First-principles data

With r²SCAN+D3(BJ), we obtain for Bi$_8$S$_9$ (space group No. 166) a cell volume per atom of 27 Å^3/atom. Calculations on Y$_3$NbO$_7$ (space group No. 65) (20 GPa) with GLLB-SC (remark: doubtful) yield an average electron effective mass of 1.07 m_0. Calculations on ordered Ba$_{0.5}$Sr$_{0.5}$Hf$_{0.5}$Zr$_{0.5}$O$_3$ (space group No. 216) with DFT (PBE) yield a ΔE$_f$ of -3.3 eV/atom. Calculations on hcp cadmium (-1.5% isotropic strain within the (10$\bar{1}$0) plane) with DFT (PBEsol) yield a density of states within about 0.2 eV of the Fermi energy of 0.236 states/eV per atom, a Fermi-surface average of v$_F$ of 13.54 10⁵ m/s and a mean in-plane stress σ$_∥$ (positive = tensile) of -1.740 GPa. With DFT (PBE), we obtain for hafnium nitride (space group No. 194) (-1.6% strain applied along the [0001] axis) (remark: doubtful) a Fermi-surface average of v$_F$ of 6.712 10⁵ m/s. With DFT (PBEsol), we obtain for CrFe$_4$ (space group No. 12) (+1.2% strain applied along the [001] axis) (remark: doubtful) a density of states within about 0.2 eV of the Fermi energy of 0.854 states/eV per atom, a spin polarization around the Fermi energy of 28.16 %, a maximum atom-resolved spin moment of 2.251 Bohr magnetons, a strain energy of 1.594 meV/atom and a uniaxial stress (+ tensile, − compressive) of 4.033 GPa. With DFT (PBE), we obtain for ordered CuCl$_{0.5}$Br$_{0.5}$ (space group No. 38) a cell volume per atom of 18 Å^3/atom. With DFT (PBEsol), we obtain for ordered Sn$_{0.25}$Ge$_{0.5}$Si$_{0.25}$O$_2$ (space group No. 44) (-1.5% isotropic strain within the (100) plane) a cell volume per atom of 10 Å^3/atom. With MACE-MPA-0 (machine-learned potential), we obtain for Fe$_3$Co$_2$Mn$_7$ (space group No. 115) a ΔE$_f$ of 0.0 eV/atom. Calculations on selenium (space group No. 221) with PBE+D3(BJ) yield a density of states within about 0.2 eV of the Fermi energy of 0.479 states/eV per atom, a Fermi-surface average of v$_F$ of 16.34 10⁵ m/s and an energy relative to the P3121 phase of 101.9 meV/atom. Calculations on Sr2HfSnO6 (space group Fm-3m) (at 6 GPa) with optB88-vdW yield a hole effective mass (harmonic mean over directions) of 1.194 m_0. With DFT (PBE), we obtain for epsilon-FeSi (space group P213) (+2.4% uniaxial strain along [001]) a crystallographic density D$_x$ of 6.261 g/cm³, an average distance from each atom to its closest neighbor of 2.284 Å, a minimum distance from Fe to its nearest neighbors of 2.284 Å, a maximum first-shell Fe–neighbour separation r$_{max}$ of 2.759 Å and a mean transverse strain ε$_{trans}$ of -0.596 %. Measurements on unstrained FeSi (cubic, P213) find a density of 6.1 g/cm³ (298 K).